Calculated properties

crystal; space group; case; functional; remark; result
intact Si–O bond close to the interface between amorphous HfO₂ and the amorphous SiO₂ beneath it (model 2); -; 0.7 Å into the amorphous SiO2 from interface 1, total charge 0, reaction: Si-O + H2 → Si-H + H-O; RPBE; "one path at one site in one model; an end point may not be fully relaxed; may include a change elsewhere in the stack; not checked against measurements"; "forward barrier height 2.78 eV; reverse reaction barrier 0.63 eV; reaction energy (negative = exothermic) 2.16 eV"
4H-SiC; P63mc; B on C's site next to Si on C's site, in its lowest form at each charge; DFT-r2SCAN; not checked against measurements; "algebraically smallest eigenvalue of P_ij, the elastic dipole tensor, in the 0 charge state (positive if the crystal expands) 17.5 eV; P_2 (q = 0), elastic dipole tensor eigenvalue with P_1 ≤ P_2 ≤ P_3 (positive for expansion) 32.3 eV; P_1 in the 0 charge state (elastic dipole principal values ordered P_1 ≥ P_2 ≥ P_3, positive for dilatation of the crystal) 33.0 eV"
Ge(111) with one F on each top Ge atom; -; "etch step Cl2(g) → Cl (on a further Ge) + Cl (on a further Ge), with the surface's Ge-Ge and Ge-Ge parted, and Ge-F formed (the first reaction of Cl2 near the Ge-Ge back bond of (*Ge)GeF3; once the site has reacted with 2 F2), 1.25 nm^2 surface supercell"; RPBE//r²SCAN+rVV10; "not checked against measurements; an adsorbed atom starts beneath the surface"; binding energy of the reactant on the surface before reaction (negative if bound) 0.58 eV
amorphous In-Ga mixed oxide with a molar In-to-Ga ratio of 1:2; -; O atom (bonded to 3 Ga at 1.85 to 2.02 Å), pristine, quenched model 5; r²SCAN with semicore states; "such values missed their lab check; a learned potential made the glass"; nuclear quadrupole coupling constant C_Q of ¹⁷O 5.18 MHz
monoclinic zirconium(IV) oxide; #14; (C_{O}–N_{O}) defect complex, charge +2, spin 1/2, on the O site with 3 Zr at a mean 2.09 Å and the O site with 3 Zr at a mean 2.09 Å, about C1 symmetry, nucleus: Zr with 6 O at 2.04 to 2.29 Å and 1 C at 2.41 Å, 2.41 Å from the atom with the most spin; r²SCAN on HSE06 geometries; "hardly checked against measurements for such a metal; much of the isotropic part may be the PAW potential's error; the isotropic part is numerically unsure by about 3 MHz; the orbital term is left out, and may be large; the isotropic part lacks core polarization; in a test radical the isotropic part was over 25% off the all-electron value"; a_iso(⁹¹Zr) -17.9 MHz
a-InGaZnO (In:Ga:Zn = 5:1:3); -; "O atom (bonded to 3 In and 1 Zn; to 4 In without the defect; 3.66 Å from the defect) at interstitial H (charge +1; as a hydroxyl; nearest metals Zn at 2.6 Å, In at 2.6 Å, In at 2.7 Å, In at 2.7 Å and In at 2.8 Å)"; DFT-r2SCAN; "not checked against measurements; a learned potential made the glass; without the cell's charged background, about 0.2 eV higher per unit of positive charge; with the core hole its sign may differ"; "O 1s binding energy shift in the initial-state approximation, relative to the O mean in the pristine film -0.02 eV; O 1s binding energy shift without final-state effects, relative to the same atom in the absence of the defect -0.05 eV"
the third transition state in the aqueous cleavage of the Hf-O bond of Hf(OSiH3)2(OH)-OSiH3 (a cluster model of a silicate of Hf) by H2O2 (keeping its O-O bond); -; "3 further explicit waters, etchant at 1 mol/L, a path on which the metal first binds the new group; at this point: Hf-O breaks"; B3LYP-D4/C-PCM; -; "internuclear distance of the scissile Hf–O bond to the leaving group 2.900 Å; magnitude of the imaginary frequency ν‡ 78 cm^-1"
wurtzite aluminium nitride; -; (Ca_{Al}–Ge_{Al}) defect complex, charge -1, spin 1/2, about C1 symmetry, nucleus: Ge with 4 N at 1.88 to 2.01 Å, part of the defect and with the most spin; DD-PBE0 on HSE06 geometries; this charge is never the stable one; "nuclear quadrupole coupling constant C_Q of ⁷³Ge 48.8 MHz; atomic spin population (Voronoi partitioning) 0.284 electrons"
polar o-ZrO₂ co-doped on the cation sublattice with Y (6.25%) and Mo (3.12%); -; cell and ions relaxed to zero stress, single Zr₂₉Y₂MoO₆₄ SQS cell, single-domain state, 1 along the long axis, 3 along P measured from the fluorite phase; r²SCAN+rVV10; not checked against measurements; "second-order elastic constant C11 340 GPa; second-order elastic constant C22 367 GPa; second-order elastic constant C33 359 GPa; second-order elastic constant C23 118 GPa; second-order elastic constant C13 99 GPa; second-order elastic constant C12 129 GPa"
a layer of atomic O on the stepped Ir(211) surface; -; 15.1 O atoms/nm²; r²SCAN+rVV10 on rescaled rev-vdW-DF2 geometries; the same calculation in rev-vdW-DF2 missed its lab check on pure metals; per-O average adsorption energy relative to gaseous H₂O minus gaseous H₂, negative if exothermic 1.03 eV
gaseous acnac; -; name: the neutral radical of the 4-methylamino-3-penten-2-onato ligand; binary-encounter-Bethe (BEB) theory on G0W0 levels//ωB97X-D3(BJ); not checked against measurements; "total ionization cross section at an incident electron energy of 10 eV 0.104 Å²; total ionization cross section at an incident electron energy of 12 eV 0.702 Å²; total ionization cross section at an incident electron energy of 15 eV 2.13 Å²; total ionization cross section at an incident electron energy of 20 eV 6.13 Å²; total ionization cross section at an incident electron energy of 30 eV 12.3 Å²; total ionization cross section at an incident electron energy of 50 eV 17.6 Å²"
a-InGaZnO (In:Ga:Zn = 1:3:6); -; O atom (bonded to 1 In and 2 Ga at 1.83 to 2.31 Å), pristine, quenched model 8; LAK on r²SCAN geometries; "such values missed their lab check; a learned potential made the glass"; nuclear quadrupole coupling constant C_Q of ¹⁷O 5.02 MHz
the aqueous conversion of [Ce(C2H4NO2)(H2O)6]²⁺ (dodecahedral, doublet, ligand bound by 1 O on N and 1 carbonyl O, protonated at amide N) to [Ce(C2H4NO2)(H2O)8]²⁺ (tricapped trigonal prismatic, doublet, ligand bound by 1 carbonyl O, protonated at amide N); -; "balanced by liquid water; ligand, in any protonation state: acetohydroxamate"; ωB97M-V/SMD//B3LYP-D4 with no outer waters; not checked against measurements; standard Gibbs energy change (ΔG°, 25 °C) 26.1 kJ mol⁻¹
hexagonal boron nitride; -; V_{B} defect, at the measured lattice, charge 0, spin 1/2, about C2v symmetry, nucleus: N with 3 B at 1.45 to 1.46 Å, 4.42 Å from the atom with the most spin, mean of 2 alike; DFT-HSE06; may be spin-contaminated; "smallest-magnitude principal value of the ¹⁴N hyperfine tensor -9.13 MHz; ¹⁴N HFC principal value A_ii (second largest in magnitude) -9.21 MHz; largest-magnitude principal component of the nitrogen-14 hyperfine interaction -16.6 MHz; core-polarization contribution to the ¹⁴N isotropic hyperfine coupling constant 2.19 MHz"
dissociation step *CCHCHC(O)CCHCHC → *CCHCHCCO + *CHCHC on the (111) facet of Pt; -; -; optB88-vdW//rev-vdW-DF2; not checked against measurements; surface reaction energy ΔE, each adsorbate in its own cell -0.28 eV
CaF2; Fm-3m; interstitial F next to interstitial F, in its lowest form at each charge; HSEsol; "the supercell may bias an open shell's anisotropy; not checked against measurements"; "algebraically smallest eigenvalue of P_ij, the elastic dipole tensor, in the 0 charge state (positive if the crystal expands) 5.9 eV; P_2 (q = 0), elastic dipole tensor eigenvalue with P_1 ≤ P_2 ≤ P_3 (positive for expansion) 8.7 eV; P_1 in the 0 charge state (elastic dipole principal values ordered P_1 ≥ P_2 ≥ P_3, positive for dilatation of the crystal) 11.2 eV"
the reaction ZrCl4* + AlI2* → AlClI2* + ZrCl3* on Al-terminated D023-ZrAl3(110); -; -; RPBE//rev-vdW-DF2; this method puts whole depositions too far uphill; surface reaction energy ΔE, each adsorbate in its own cell 0.52 eV
Ni2Al3; P-3m1; interstitial C, another low site, C next to 5 Al, host Ni displaced off the lattice sites, 0.71 Å from the nearest ideal Ni site; DFT-r2SCAN; -; "C LVM energy (lowest of 3 modes, fixed host) 31 meV; C LVM energy (middle of 3 modes, fixed host) 47 meV; highest of the three localised-mode energies of carbon (frozen host) 66 meV"
freestanding Hf₀.₅Zr₀.₅O₂ membrane with (101) faces and 6 cation layers, derived from the polar oIII polymorph (Pca2_1); -; c-axis polarization, plane-by-plane Hf/Zr alternation, 1 extra F⁻ on the + surface and as many F in place of O on the − surface per 37 Å² cell; LDA on r²SCAN+rVV10 geometries; "not checked against measurements; the bare film is only metastable"; ΔE_rxn per surface charge pair for bare slab + HF → modified slab + H₂O -4.243 eV
a shorted capacitor of polar (Pca21) HfO2 (001) between VO2-ended SrVO3(001) electrodes; -; 8 cation planes thick, cubic perovskite SrVO3 strained to fit the film, abrupt single-domain model, polarization counted from cubic fluorite; RPBE on r²SCAN+rVV10 geometries; "not checked against measurements; the electrode is strained by up to 7.2%; an electrode reconstructed; sensitive to spin"; electric field in the film perpendicular to the interfaces (positive in the polarisation direction) 4.8 MV/cm
Re-substituted InGaZnO₄ (R3m, 11.1% of the Ga sublattice, 1.4×10²¹ cm⁻³); -; crystalline, Ga and Zn in distinct layers, ordered neutral dopants, lattice constants fixed at pristine r2SCAN values, dopant site symmetry m, SOC neglected; HSE06 on r²SCAN geometries; "not checked against measurements; another form is close in energy, and other methods may prefer it"; "fraction of the conduction band edge state on rhenium 6.7 %; CBM spin splitting (minority − majority) -0.152 eV"
melt-quenched amorphous InGaZnO₄ (quench rate 270 K/ps); -; "Ga atom (bonded to 4 O; to 5 O without the defect; 3.56 Å from the defect) at interstitial H (charge +1; as a hydroxyl; nearest metals Ga at 2.4 Å, Zn at 2.5 Å, Ga at 3.2 Å, Ga at 3.3 Å and In at 3.4 Å)"; DFT-r2SCAN; "such values missed their lab check; a learned potential made the glass"; "⁷¹Ga quadrupole coupling C_Q (eQV_zz/h) 20.9 MHz; EFG asymmetry parameter η 0.74"
amorphous Ga-Zn mixed oxide with a molar Ga-to-Zn ratio of 1:2; -; "Zn atom (bonded to 4 O; 3.19 Å from the defect) at interstitial H (charge +1; as a hydroxyl; nearest metals Zn at 2.4 Å, Zn at 2.5 Å, Zn at 2.6 Å, Zn at 3.2 Å and Zn at 3.2 Å)"; DFT-r2SCAN; "such values missed their lab check; a learned potential made the glass"; "zinc-67 quadrupolar coupling C_Q 20.9 MHz; EFG asymmetry parameter η 0.45"
boron on the germanium site near the GeO₂/germanium(001) interface; -; Ge side of interface 1, d = 3.6 Å; HISS; "one site in one model; shallow levels aren't counted"; charge state of lowest formation energy over the whole Ge band gap -1 e
O vacancy near the interface of HfO₂ on SiO₂ on Si(110); -; 0.5 Å into the amorphous SiO2 from interface 1, the upper (110) face of Si against SiO2, total charge 0, reaction: Si-Si + HF → Si-F + H-Si; RPBE; "one path at one site in one model; not checked against measurements"; "forward barrier height 0.19 eV; reverse reaction barrier 2.31 eV; reaction energy (negative = exothermic) -2.12 eV"
N on O's site with added H near the interface of amorphous Al2O3 on β-Ga2O3(-201); -; β-Ga₂O₃, d = 3.3 Å from interface 1; HISS; "one site in one model; a metastable level in HSE06; the passivant doesn't stay bonded at the defect; includes a wider rearrangement of the stack; an unsure charge correction; its depth differs with its charge; the same calculation in HSE06 missed its lab check"; (+5/+4) defect level above E_V of β-Ga₂O₃ 1.59 eV
HI on Mo(110) with 2.9 preadsorbed (CH₃)₃CN per nm²; -; cell cross-section 1.75 nm^2; RPBE//rev-vdW-DF2; "the same calculation in rev-vdW-DF2 missed its lab check on clean surfaces; an adsorbed state may be short-lived; the clean surface's cell may differ in width"; adsorption energy difference from the bare surface (positive if weaker) 0.76 eV
cubic platinum dialuminide; #225; free-standing [110] nanowire (d = 0.56 nm), wire stoichiometry Al₄Pt₂, 6 atoms in the 1D unit cell, temperature 300 K, axial current flow; PBEsol + non-self-consistent spin-orbit coupling on rescaled r²SCAN geometries; "not checked against measurements; partly reconstructed from the ideal cut"; "ballistic conductance at -0.2 eV relative to the Fermi level 2.05 G₀; ballistic conductance at -0.1 eV relative to the Fermi level 1.76 G₀; ballistic conductance at +0.1 eV relative to the Fermi level 3.90 G₀; ballistic conductance at +0.2 eV relative to the Fermi level 2.93 G₀"
CCHCHC on Rh(111) with 4.0 preadsorbed CO per nm²; -; cell cross-section 1.01 nm^2; RPBE//rev-vdW-DF2; the same calculation in rev-vdW-DF2 missed its lab check on clean surfaces; "formation energy relative to CH₄(g) and H₂(g) 5.51 eV; adsorption energy difference from the bare surface (positive if weaker) 0.10 eV"
unfunctionalized ZrN(100); -; ordered monolayer of the amine C18H39N (R-NH2 → RNH2*, R = octadecyl), 4.77 molecules/nm², 1 per cell; optB88-vdW on rev-vdW-DF2 geometries; not checked against measurements; ΔE_rxn per molecule (vs uncoated surface + gas, negative if favourable) -2.96 eV
GaSb (110) surface, otherwise clean; -; "reaction PH2* + H* → PH* + H2(g) (elimination from an adsorbed fragment; the group's H leaves with the other site's H) at two bonded surface atoms (Ga-PH2 and Sb-H), periodic surface cell, 1.58 nm²"; r²SCAN+rVV10; -; "zero-point energy correction to the activation energy -0.06 eV; zero-point vibrational energy (ZPVE) correction to the reaction energy for forming the separated products -0.11 eV"
wurtzite gallium mononitride; #186; (Sn_{Ga}–V_{Ga}) defect complex, charge 0, spin 1, about Cs symmetry, nucleus: N with 2 Ga at 1.88 Å and 1 Sn at 1.98 Å, 3.39 Å from the atom with the most spin; PBEsol on HSE06 geometries; -; "¹⁴N isotropic hyperfine coupling constant 2.06 MHz; dipolar hyperfine coupling T of ¹⁴N (A∥ = A_iso + 2T) 1.17 MHz; ¹⁴N quadrupole coupling constant e²qQ/h -2.31 MHz; atomic spin population (Voronoi partitioning) 0.056 electrons"